## gaseous CrF5, name: chromium pentafluoride
ωB97M-V//ωB97X-D3(BJ) results
Cr 3d share of the extra electron's orbital in the relaxed anion: 60 %
F 2p share of the extra electron's orbital in the relaxed anion: 32 %
share of the extra electron's orbital in the relaxed anion that lies outside the free atoms' occupied shells: 7 %
root-mean-square radius of the extra electron's orbital in the relaxed anion: 1.2 Å

## gaseous CrCl3, name: chromium trichloride
ωB97M-V//ωB97X-D3(BJ) results
Cr 3d share of the extra electron's orbital in the relaxed anion: 59 %
Cl 3p share of the extra electron's orbital in the relaxed anion: 37 %
root-mean-square radius of the extra electron's orbital in the relaxed anion: 1.6 Å